When a free-standing (110) film of 8 cation layers cut from polar orthorhombic (Pca21) HfO2 (polar axis c, with 4 H2O taken up on each face per 36 Å² cell) is calculated with r2SCAN+rVV10 (remark: not checked against measurements), the average bond length of 3-fold coordinated surface O is 2.08 Å, the Bader partial charge averaged over surface oxygen atoms bridging 3 cations is -1.31 e, the average bond length of surface OH bonded to 1 metal atom is 2.11 Å, the mean Bader charge of surface μ_1-OH is -0.69 e, the ⟨M–OH⟩ bond length for surface OH shared by 2 metal centers is 2.17 Å and the average Bader charge of surface OH bonded to 2 cations is -0.69 e.